{"compound": "CsNbTeO6", "space_group": "Ima2", "system": "neutral O vacancy", "method": "r2SCAN with the RPA's correction", "energy of a vacancy of O with the RPA's correction [eV]": 2.48}
{"compound": "Na3Ni2O6", "space_group": "C2/m", "system": "neutral O vacancy", "method": "r2SCAN with the RPA's correction", "energy of a vacancy of O with the RPA's correction [eV]": 0.96}
{"compound": "MgGaAlO4", "space_group": "P4122", "system": "neutral O vacancy", "method": "r2SCAN with the RPA's correction", "energy of a vacancy of O with the RPA's correction [eV]": 5.97}
{"compound": "GaVO2", "space_group": "R-3m", "system": "neutral Va_O center", "method": "r2SCAN with the RPA's correction", "energy of a vacancy of O with the RPA's correction [eV]": 4.68}